Simulation summary

| crystal | system | theory | remark | ΔBE(Hf 4f7/2) vs. the substrate peak [eV] | initial-state contribution to the Hf 4f7/2 core-level shift relative to the substrate peak [eV] | final-state (screening) contribution to the Hf 4f7/2 binding energy shift from the substrate line [eV] |
|---|---|---|---|---|---|---|
| hydroxylated monoclinic HfO2(001), with 7.6 bridging OH per nm² | surface Hf atom (bonded to 6 O, and to F of the adsorbate; 1.5 Å below the adsorbate-free surface's top heavy atom) beside reacted MoF6 (split into F5MoO (with O from the slab, on Hf) and F (on Hf)), coverage 0.95 per nm² | r2SCAN ΔSCF on r2SCAN+rVV10 geometries | its lab check passed, but had no case like this; other products may be lower; less sure for a transition metal in a compound | 0.56 | 0.36 | 0.20 |